DFT results

formula; system; method; remark; result
N(CH₃)₂(ads) → CH₃NCH₂(ads) + H(ads) on IrAl(110) with mixed Al/Ir termination; -; optB88-vdW//rev-vdW-DF2; not checked against measurements; reaction energy with each species adsorbed separately -0.45 eV
an O vacancy holding one H in amorphous InGaZnO4 (cooled at 270 K/ps); charge +1, with H bonded to In at 1.78 Å, Zn at 1.80 Å, and 2.55 Å from the nearest O; r2SCAN; "a learned potential made the glass; this method's wavenumbers just missed their lab check"; "largest harmonic wavenumber of the hydrogen vibrations 1699 cm^-1; QTAIM charge of H -0.40 e"
gas-phase addition of NH₃ to MoOCl₄ to form Mo(NH₂)(OH)Cl₄; -; ωB97X-D3(BJ); -; "S(TS) − S(separated reactants) at 298 K and 1 bar on the singlet spin surface -146.0 J/(mol K); ZPE contribution to ΔH‡ relative to the separated reactants on the singlet surface -0.3 kJ mol⁻¹"
gas-phase dissociative electron attachment e⁻ + AlMe(SiMe3) → AlMe + SiMe3⁻; -; ωB97M-V//ωB97X-D3(BJ); not checked against measurements; thermochemical threshold E_th(0 K) 0.37 eV